compound & symmetry & system & observed & method & remark & work function Φ [eV] \\
\hline
rutile VO2 & P42/mnm & (100) surface, 13.7 Å film & VO2 (P21/c): work function = 4.81 eV & HSE03 & doubtful: this k-mesh is coarse for a metal & 6.17 \\
trigonal FePtNi(11-20) slab & P3m1 & 6.6 Å thick film & - & GGA-PBEsol & - & 4.73 \\
orthorhombic TiNiSi & Pnma & (001) surface, 7.0 Å film & - & GGA-PBEsol & - & 4.03 \\
GeBiSbTe4 & - & hafnium incorporated on the antimony sublattice in a sheet, 1 in 4 & - & GGA-PBEsol & doubtful & 4.63 \\